First-principles data

| crystal | space group | system | method | remark | result |
|---|---|---|---|---|---|
| monoclinic gallium oxide | - | La_Ga defect, octahedral Ga site, neutral | DFT (r2SCAN) | - | distance between La and its nearest O neighbour 2.24 Å; k_stretch(La–O) for the nearest O 8.7 eV/Å²; La–O distance (2nd to 3rd nearest O atoms) 2.26 Å; radial force constant kr between La and each of the 2nd to 3rd closest neighbouring O atoms 8.2 eV/Å²; 4th shortest La–O interatomic distance 2.41 Å; k_stretch(La–O) for the 4th nearest O 4.4 eV/Å² |
| solid Sn(C8H4F13S)4 (C8H4F13S has SMILES FC(F)(F)C(F)(F)C(F)(F)C(F)(F)C(F)(F)C(F)(F)CC[S-]) | - | molecular crystal, space group C2/c, 2 formula units per primitive cell | r2SCAN-D4//rev-vdW-DF2 | the same calculation in rev-vdW-DF2 missed its lab check on differences between like compounds | magnitude of the static lattice energy (vibrations neglected) 227.9 kJ mol⁻¹; sublimation enthalpy at 298 K from the static energy with a −2RT correction 222.9 kJ mol⁻¹; dispersion component (D4) of the static energy of sublimation 144.4 kJ mol⁻¹ |
| tetragonal (P42/nmc) ZrO2 | - | clamped to the polar phase's (001) plane at -1% biaxial strain, in its own lowest orientation | DFT (LDA) | the same calculation in r2SCAN+rVV10 missed its lab check | energy relative to the polar orthorhombic Pca2_1 film 9.9 meV per formula unit |
| amorphous oxide with a metal composition of In:Ga:Zn = 4:2:3 | - | In atom (bonded to 5 O at 2.07 to 2.23 Å), defect-free, quenched sample 2 | LAK on r2SCAN geometries | such values missed their lab check, which had only other elements; a learned potential made the glass; the sign means little, as η is near 1 | quadrupole coupling constant C_Q of ¹¹⁵In -161 MHz |
| the reaction Al(N(CH3)2)3* + IrF6* → Al(N(CH3)2)3F* + IrF5* on Al/Ir-terminated IrAl(110) | - | - | harmonic transition-state theory on optB88-vdW//rev-vdW-DF2 | the same calculation in rev-vdW-DF2 missed its lab check on barriers; only an estimate, as no saddle converged | log10 of the reverse rate constant in s⁻¹ at 300 °C, per site at unit coverages -7.5 |
| V_O–Al_Hf defect associate at the (011) wall between head-to-tail 90° domains in polar Pca2₁ HfO2 | - | a twin that exchanges b and c, by the operation (a,c,b), charge +1, defect at (0, 0, 0) and (0.25, -0.25, -0.25) of the non-polar parent's cell, 3-fold O site, one defect per 74 Å² of wall, wall moving with oxygen staying in its cation tetrahedron | LDA on r2SCAN+rVV10 geometries | not checked against measurements; the periodic cell distorts the wall's potential step; the wall slides freely from some places; only estimated from the clean wall's barrier; uncorrected for its images' field, which can attract the wall | largest overall uphill energy for the domain wall to get past the defect, easier of the two directions 0.898 eV; maximum cumulative energy rise as the domain wall passes the defect, harder direction 0.898 eV |
| P at the Σ5 symmetric tilt grain boundary on the (310) plane with [001] tilt axis in fcc Cu | - | one solute atom per 0.81 nm² | DFT (PBEsol) | only its sign in r2SCAN was checked against measurements | Rice-Wang embrittlement energy per solute atom, signed negative for embrittlers and positive for cohesion enhancers, solute at its lowest-energy site on either fracture surface -0.75 eV |
| gas-phase abstraction TiCpCl3 + H → TiCpCl2 + HCl | - | - | ωB97X-D3(BJ) | - | activation entropy ΔS‡ at 298 K and 1 bar for the doublet pathway from isolated reactants -96.7 J/(mol K); ΔZPVE from the separated reactants to the doublet TS 2.2 kJ mol⁻¹ |
| wurtzite-type Al0.67Sc0.33N with gallium substituted on 33.3% of the cation sites | - | stress-free, one quasi-random Sc16Al16Ga16N48 cell, lowest unconstrained path found for polarization reversal in 48 formula units | DFT (r2SCAN) | not checked against measurements | ferroelectric switching barrier 70.4 meV per formula unit |
| β-Si3N4(0001) surface with 6.0 NH2 and 6.0 NH groups per nm² | - | surface N atom (bonded to 3 H and Si; donating an H bond to Cl, donating an H bond to N; level with the adsorbate-free surface's top heavy atom) beside reacted HCl (split into Cl (with no bond to the surface) and H (on N)), coverage 0.67 per nm² | HSE06 ΔSCF on r2SCAN+rVV10 geometries | its lab check passed, but had no case like this; other products may be lower | N 1s core-level binding energy (CLBE, from the surface's pre-adsorption vacuum level, aligned to one measured peak) 404.71 eV; N 1s binding energy shift relative to the substrate peak 4.27 eV |
| clean α-Al2O3(0001) slab | - | surface Al atom (bonded to 3 O, and to Cl of the adsorbate; 0.5 Å above the adsorbate-free surface's top heavy atom) beside reacted SiMeCl3 (split into CH3Cl2Si (on Al and O) and Cl (on Al)), coverage 0.73 per nm² | r2SCAN ΔSCF on r2SCAN+rVV10 geometries | its lab check passed, but had no case like this; its calibration, in a metal, may not carry over; other products may be lower | Al 2p3/2 core-level binding energy (CLBE, from the surface's pre-adsorption vacuum level, aligned to one measured peak) 77.90 eV |
| Mo2N | I41/amd | randomly placed N vacancies, 12.0 per 100 lattice sites, or 36% of the N sites, atoms at rest, averaged over directions | r2SCAN + Kubo-Greenwood on PBEsol geometries | not checked against measurements; the perfect host distorts too; even the perfect host changes shape in PBEsol, so it may not keep this structure; a cell changed shape, which a film might not allow | ρ_res 81.5 μΩ·cm; ratio of residual resistivity ρ0 to defect content 6.8 μΩ cm per % of sites |